Simulation summary

Formula; Space group; Case; measured; Functional; Remark; Result
Pb2SnTiO6; R3m; +2% biaxial strain in the (0001) plane; -; DFT-PBE; -; mean atomic volume 13.9 Å³/atom
NaLa2FeO6; #148; -; -; PBE0; -; net magnetization 0.30 Bohr magnetons per atom
CSi5N8; #166; -; -; DFT-PBE; -; mean atomic volume 8.1 Å³/atom
TiCo2Al; P4/mmm; +2% biaxial strain in the (001) plane; unstrained TiCo2Al (Fm-3m): saturation moment per atom 0.177 μB (at 4.2 or 5 K); LAK; doubtful; net magnetization 0.28 Bohr magnetons per atom
Fe3ReO6; #14; -; -; DFT (r2SCAN); -; largest on-site spin moment 3.790 Bohr magnetons
VN; P4/nmm; at 4 GPa; -; DFT-PBE; -; "density of states at the Fermi level 0.776 states/eV per atom; ⟨v_F⟩ 4.483 10⁵ m/s"
V6PtPd; #123; -; -; PET-OMat-S (machine-learned potential); -; mean atomic volume 13.9 Å³/atom
α-Ta2C; #164; -1.5% equibiaxial strain in (0001); -; DFT-PBEsol; -; frequency of the lowest Γ-point optical mode (negative values denote imaginary frequencies) 131.7 1/cm
6H-SiC; #186; -2% equibiaxial strain in (0001); SiC (6H, P63mc): hole mass 1 m_e (p-type, Hall measurements); DFT-PBEsol; -; "hole effective mass m_h* harmonically averaged over directions 0.737 mₑ; ⟨σ_∥⟩ (tension positive) -12.94 GPa"
Mo6C5; #12; -0.8% equibiaxial strain in (001); -; PET-MAD-S 1.6 (machine-learned potential); -; "strain-induced change in total energy 1.737 meV atom⁻¹; ⟨σ_∥⟩ (tension positive) -3.061 GPa"
Cd2SnGeO6; R3; -; -; MACE-MPA-0 (machine-learned potential); -; "Voigt–Reuss–Hill shear modulus 43.36 GPa; Young's modulus (Voigt–Reuss–Hill average) 117.4 GPa; C11 252.6 GPa; C12 123.1 GPa; C13 75.44 GPa; C33 179.2 GPa"
wurtzite CuI; -; uniaxial strain ∥ [0001]: +1.6%, transverse dimensions constant; -; DFT-PBE; -; "strain-induced change in total energy 1.425 meV atom⁻¹; tension-positive uniaxial stress 1.128 GPa"